We ran optB88-vdW//r²SCAN+rVV10 on the reaction [S]* + SiH(NMe2)3 → NMe2* + [S]SiH(NMe2)2* (SiH(NMe2)3 = tris(dimethylamino)silane) at a full inhibitor layer of butanethiol (bound by BuSH → C4H9* + S* + ½ H2; 2.7 per nm²) on bare W(110) (1.48 nm² cell) (remark: not checked against measurements) and found that its energy change of reaction from isolated reactants to adsorbed products is 0.64 eV.

When an antimony dopant on an indium site in bixbyite diindium trioxide (Ia-3, #206) (lattice site of multiplicity 8 and Wyckoff letter a, bonded to 6 O, bond lengths averaging 2.18 Å) is calculated with DD-RSH-CAM + a hydrogenic model with r²SCAN's band mass (remark: the host's gap may be too wide), the (2+/1+) defect level above the top of the valence band is 3.58 eV, the (2+/1+) defect level below the bottom of the conduction band is 0.10 eV, the (1+/0) defect level above the top of the valence band is 3.65 eV and the (1+/0) defect level below the bottom of the conduction band is 0.03 eV.

When Mn on Al's site at the antiphase boundary on (111) in cubic scandium trialuminide (Al3Sc) (Pm-3m, #221) (one half-crystal displaced by 1/2[1-10] relative to the other) is calculated with r²SCAN, the manganese Bader net charge at the nearest site to the fault plane is -0.39 e, the shortest interatomic distance from Mn at the site adjacent to the fault plane (closest site) is 2.765 Å, the QTAIM charge of Mn at a site remote from the fault is -0.36 e, the Mn nearest-neighbour distance far from the fault plane is 2.836 Å and the relaxation volume at a bulk-like site far from the fault plane is 0.8 Å^3.

When a nitrogen dopant on an oxygen site in monoclinic hafnium(IV) oxide (oxygen site having 3 hafnium neighbours, mean distance 2.08 Å, excess of spin-up over spin-down worth 0 μB at charge +1 and 1 μB at charge 0) is calculated with HISS (remark: one charge is never the lowest (negative U); a lower electronic state was found; one vibration describes it poorly; from an extrapolated curve; such barriers missed their lab check, and real ones can be far lower), the classical thermal barrier for electron capture from the 1D configuration-coordinate model, starting charge state +1 is 0.02 eV and the Marcus barrier for conduction-band electron capture by the +1 charge state is 0.04 eV.

When pyridine adsorbed on dried amorphous SiO2, with strained, exposed Si and 1.4 free OH per nm² (non-dissociative adsorption, θ = 0.69 nm⁻²) is calculated with RPA+rSE@PBEsol//r²SCAN+rVV10 (remark: the same calculation in CCSD(T)-corrected RPA+rSE missed its lab check; one small patch, and a learned potential made the glass; the surface is metastable, as it has a lower form), the ΔE_ads (negative means binding) is -1.86 eV.

We ran r²SCAN-D4//ωB97X-D3(BJ) on the gas-phase dissociation InMe3(NMe3) → InMe3 + NMe3 (remark: not checked against measurements) and found that its dissociation energy at 0 K is 0.82 eV.

We ran r²SCAN on orthorhombic yttrium germanide Y3Ge4 (Cmcm, #63) (relaxed using the r2SCAN functional, a the shortest axis and c the longest) and found that its ballistic conductance per unit area across the (111) plane is 0.280 ×10¹⁵ S/m².

When single zirconium atom on free-standing graphene with a divacancy whose 4 rim atoms alternate N, O, N, ... is calculated with HSE06+rVV10 on r²SCAN+rVV10 geometries (remark: not checked against measurements; assumes that the spin changes freely; leaving the opening costs more), the energy barrier for passing through the monolayer from its lowest-energy site is 3.06 eV.